DFT results

With MACE-MPA-0 (machine-learned potential), we obtain for the (100) face of TiPdSi2 (space group Pmn2_1) (7.8 Å film) a surface energy of 1.34 J/m².
Calculations on the (11-20) surface of AgScS2 (space group R3m) (3.8 Å film) with DFT-PBE yield an electron affinity of 3.87 eV.
Calculations on the (100) face of BaNbMnAs2 (space group I-4m2) (4.0 Å film) with PET-OMat-S (machine-learned potential) yield a surface energy of 1.00 J/m².
With DFT-PBEsol, we obtain for the (111) face of AuCu3-type ScIn3 (10.3 Å film) a work function of 4.16 eV.